First-principles data

With revPBE+D3(BJ), we obtain for trigonal In<sub>3</sub>Al<sub>3</sub>N<sub>2</sub>As<sub>4</sub> [P3m1] a computed bandgap of 0.00 eV.